Calculated properties

- SnSi2O6 (C2/c), +0.5% biaxial strain in the (100) plane: rigid-ion Morse (force field) V/N 12.3 Å³ per atom
- La2MnSnO6 (C2/m), +2% uniaxial strain along [100]: PET-OMat-S (machine-learned potential) V/N 14.1 Å³ per atom
- L10 PdPt (P4/mmm, no. 123): BLYP V/N 16.4 Å³ per atom
- Ruddlesden-Popper Sr2HfO4 (I4/mmm), -1.6% biaxial strain in the (100) plane: PBE V/N 15.1 Å³ per atom